First-principles data

formula	space group	case	theory	remark	common logarithm of the equilibrium S-to-host atom ratio in solid solution at 100 °C	common logarithm of the equilibrium S-to-host atom ratio in solid solution at 400 °C	common logarithm of the equilibrium S-to-host atom ratio in solid solution at 800 °C
Ru	P63/mmc	interstitial S, under 1 bar each of H2S and H2, if no compound forms	PBEsol on rescaled r²SCAN geometries	not checked against measurements; the small cell strains the interstitial, raising its energy	-58.2	-33.6	-22.1